Calculated properties

With GGA-PBEsol, we obtain for CrHfN<sub>2</sub> (I4<sub>1</sub>/amd) an elastic modulus C<sub>44</sub> of 124.7 GPa, a Poisson's ratio (Voigt–Reuss–Hill average) of 0.252, a polycrystalline longitudinal sound velocity of 6.610 km/s, a polycrystalline shear wave velocity of 3.804 km/s and a Debye temperature from elastic constants of 580.1 K.
Calculations on HfRuGe (P-6m2) with r2SCAN+SOC yield a cell volume per atom of 16.5 Å3/atom.
With vdW-DF-cx, we obtain for CoRhIn<sub>4</sub> (Pmmm) ((2,2) superlattice) a density of electronic states g(E) within roughly 0.4 eV on either side of the Fermi level of 0.598 states/eV per atom.
Calculations on TaFe2Ni2Zn (Imm2) (1 + 1 superlattice) with GGA-PBEsol yield a cell volume per atom of 12.0 Å3/atom.